Computed values

1. Ba3B2 [C2/m]: DFT-r2SCAN magnetization M 0.0 Bohr magnetons per atom
2. WFeBa3N5 [Pnma]: DFT-r2SCAN magnetization M 0.0 Bohr magnetons per atom
3. NiBiY2O6 [P2_1]: r²SCAN+U+rVV10 magnetization M 0.0 Bohr magnetons per atom
4. BiSb [R-3m]: r²SCAN+D4 magnetization M 0.0 Bohr magnetons per atom
5. S4O12 [P-42_1c]: r²SCAN+D4 magnetization M 0.0 Bohr magnetons per atom
6. ordered Sn0.25Ge0.25Si0.5 [P6_3mc]: DFT-r2SCAN magnetization M 0.0 Bohr magnetons per atom
7. Ba2Sb2Te5 [Pnnm]: r²SCAN+rVV10 magnetization M 0.0 Bohr magnetons per atom
8. V2YNaO6 [Pmc2_1]: DFT-r2SCAN (remark: the magnetic order is undecided) magnetization M 0.0 Bohr magnetons per atom
9. SnMg4O5 [C2/m]: r²SCAN+rVV10 magnetization M 0.0 Bohr magnetons per atom
10. AuRu3Sc [P-3m1]: DFT-r2SCAN (remark: the magnetic order is undecided) magnetization M 0.0 Bohr magnetons per atom
11. ScBiTe3 [P2/c]: r²SCAN+rVV10 magnetization M 0.0 Bohr magnetons per atom
12. CuWSi [P-3m1]: DFT-r2SCAN magnetization M 0.0 Bohr magnetons per atom
13. Ga2Ir3Mn [P-3m1]: DFT-r2SCAN magnetization M 0.0 Bohr magnetons per atom
14. Pd3InSi4 [P-1]: DFT-r2SCAN magnetization M 0.0 Bohr magnetons per atom
15. GaMg3N3 [Cc]: DFT-r2SCAN magnetization M 0.0 Bohr magnetons per atom
16. SrI2 [Fm-3m]: DFT-r2SCAN magnetization M 0.0 Bohr magnetons per atom
17. ZrMo2O7 [Pnna]: r²SCAN+rVV10 (remark: the magnetic order is undecided) magnetization M 0.1 Bohr magnetons per atom
18. Mo2NiN3 [P6_3/mmc]: DFT-r2SCAN magnetization M 0.0 Bohr magnetons per atom
19. LuBa2O5 [P2]: DFT-r2SCAN (remark: the magnetic order is undecided) magnetization M 0.1 Bohr magnetons per atom
20. Be4BaO5 [C2]: DFT-r2SCAN magnetization M 0.0 Bohr magnetons per atom
21. Fe3Co3Ga2 [Amm2]: DFT-r2SCAN magnetization M 1.7 Bohr magnetons per atom
22. NbAlMg2O6 [R3]: DFT-r2SCAN magnetization M 0.0 Bohr magnetons per atom
23. InBiO3 [P2_1]: r²SCAN+rVV10 magnetization M 0.0 Bohr magnetons per atom
24. NiCu3O6 [R3]: r²SCAN+U magnetization M 0.1 Bohr magnetons per atom
25. GaBiO3 [Cm]: DFT-r2SCAN magnetization M 0.0 Bohr magnetons per atom
26. Cd2Sn3S4 [R-3m]: DFT-r2SCAN magnetization M 0.0 Bohr magnetons per atom
27. ScZn2LiS4 [R3m]: DFT-r2SCAN magnetization M 0.0 Bohr magnetons per atom
28. Al3RuCr [Cmcm]: DFT-r2SCAN magnetization M 0.0 Bohr magnetons per atom
29. YRu3P4 [Pnnm]: r²SCAN+rVV10 magnetization M 0.0 Bohr magnetons per atom
30. Mn4Pd3Pt [I4/mmm]: DFT-r2SCAN magnetization M 0.0 Bohr magnetons per atom
31. Zr2Ba5P3 [P4/mmm]: DFT-r2SCAN (remark: the magnetic order is undecided) magnetization M 0.0 Bohr magnetons per atom
32. ScGd2Ge2 [P4/mbm]: DFT-r2SCAN (remark: the magnetic order is undecided) magnetization M 1.6 Bohr magnetons per atom